First-principles data

C5H6IN3O2 [P212121], at 0.5 GPa
functional: DFT-LDA
remark: doubtful
hole effective mass (harmonic mean over directions): 7.779 m_e

ZnHgSi2P4 [No. 82]
functional: DFT (PBEsol)
hole effective mass (harmonic mean over directions): 0.274 m_e

MgBeSe2 [No. 122]
functional: BEEF-vdW
hole effective mass (harmonic mean over directions): 0.577 m_e

SnGeO4 [No. 65], +1.2% equibiaxial strain in (100)
functional: mBEEF
hole effective mass (harmonic mean over directions): 1.466 m_e
E_strain: 2.884 meV per atom
average in-plane stress (tensile positive): 5.963 GPa

CaMg5As4 [No. 164], +2% equibiaxial strain in (0001), other strain components zero
functional: DFT (r2SCAN)
hole effective mass (harmonic mean over directions): 0.256 m_e
E_strain: 8.062 meV per atom
average in-plane stress (tensile positive): 2.820 GPa

Al2B2PAs3 [No. 8]
functional: DFT (PBEsol)
hole effective mass (harmonic mean over directions): 0.285 m_e

Cu2ZnCdGa2S6 [P1], +2.4% biaxial strain in the (001) plane, other dimensions held
functional: BEEF-vdW
hole effective mass (harmonic mean over directions): 0.381 m_e

Ru2As2TeSe [No. 2]
functional: MS-B86bl
remark: doubtful
hole effective mass (harmonic mean over directions): 0.501 m_e